Task: estimate the HSEsol result for Pt1 Te4 V1 [P2/m].
Answer: calculated band gap 0.00 eV

Q: What does GLLB-SC give for Na2Hf3Cl8 [R3m] (+4.5% biaxial strain in the (11-20) plane)?
A: The calculated band gap is 1.01 eV.

Task: estimate the HSE06@PBE result for MgCdSiGeO6 [R3].
Answer: calculated band gap 4.52 eV

Q: What does LDA give for Cu1 Ni1 Ti1 [I4mm]?
A: The calculated band gap is 0.00 eV.